First-principles data

Calculations on a pair of neutral Br and Re atoms in vacuum (lowest-energy electronic solution found, head-on encounter, energy as E<sub>CM</sub>) with scalar-relativistic Hartree-Fock (remark: not checked against measurements; lacks spin-orbit coupling, which matters here) yield a distance of closest approach at 1 eV of 1.991 Å, a distance of closest approach at 3 eV of 1.894 Å, a distance of closest approach at 10 eV of 1.700 Å, a distance of closest approach at 30 eV of 1.464 Å and a distance of closest approach at 100 eV of 1.179 Å.
Calculations on a pair of neutral C and Te atoms in vacuum (lowest-energy electronic solution found, head-on encounter, energy as E<sub>CM</sub>) with scalar-relativistic r²SCAN (remark: not checked against measurements) yield a distance of closest approach at 1 eV of 1.470 Å, a distance of closest approach at 3 eV of 1.424 Å, a distance of closest approach at 10 eV of 1.312 Å, a distance of closest approach at 30 eV of 1.141 Å, a distance of closest approach at 100 eV of 0.884 Å and a distance of closest approach at 300 eV of 0.649 Å.
Calculations on a pair of neutral Sc and Mn atoms in vacuum (lowest-energy electronic solution found, head-on encounter, energy as E<sub>CM</sub>) with scalar-relativistic PBE0 (remark: not checked against measurements) yield a distance of closest approach at 1 eV of 1.721 Å, a distance of closest approach at 3 eV of 1.529 Å, a distance of closest approach at 10 eV of 1.322 Å, a distance of closest approach at 30 eV of 1.121 Å, a distance of closest approach at 100 eV of 0.887 Å and a distance of closest approach at 300 eV of 0.691 Å.
With scalar-relativistic r²SCAN, we obtain for an isolated pair of neutral B and As atoms (lowest electronic state found, head-on collision, by centre-of-mass energy) (remark: not checked against measurements) a distance of closest approach at 1 eV of 1.398 Å, a distance of closest approach at 3 eV of 1.332 Å, a distance of closest approach at 10 eV of 1.191 Å, a distance of closest approach at 30 eV of 0.994 Å, a distance of closest approach at 100 eV of 0.735 Å and a distance of closest approach at 300 eV of 0.531 Å.
Calculations on a pair of neutral C and Kr atoms in vacuum (lowest-energy electronic solution found, head-on encounter, energy as E<sub>CM</sub>) with scalar-relativistic Hartree-Fock (remark: not checked against measurements) yield a distance of closest approach at 1000 eV of 0.3867 Å and a distance of closest approach at 3000 eV of 0.238 Å.
Calculations on a pair of neutral H and S atoms in vacuum (lowest-energy electronic solution found, head-on encounter, energy as E<sub>CM</sub>) with scalar-relativistic MP2 (remark: not checked against measurements) yield a distance of closest approach at 1 eV of 0.938 Å, a distance of closest approach at 3 eV of 0.887 Å, a distance of closest approach at 10 eV of 0.774 Å, a distance of closest approach at 30 eV of 0.618 Å, a distance of closest approach at 100 eV of 0.4107 Å and a distance of closest approach at 300 eV of 0.2358 Å.
Calculations on a pair of neutral Sc atoms in vacuum (lowest-energy electronic solution found, head-on encounter, energy as E<sub>CM</sub>) with scalar-relativistic MP2 (remark: not checked against measurements) yield a distance of closest approach at 1 eV of 1.820 Å, a distance of closest approach at 3 eV of 1.681 Å, a distance of closest approach at 30 eV of 1.228 Å, a distance of closest approach at 100 eV of 0.941 Å, a distance of closest approach at 300 eV of 0.711 Å and a distance of closest approach at 1000 eV of 0.483 Å.
Calculations on a pair of neutral Si and Ar atoms in vacuum (lowest-energy electronic solution found, head-on encounter, energy as E<sub>CM</sub>) with scalar-relativistic PBE0 (remark: not checked against measurements) yield a distance of closest approach at 1 eV of 2.071 Å, a distance of closest approach at 3 eV of 1.799 Å, a distance of closest approach at 10 eV of 1.500 Å, a distance of closest approach at 30 eV of 1.236 Å, a distance of closest approach at 100 eV of 0.941 Å and a distance of closest approach at 300 eV of 0.651 Å.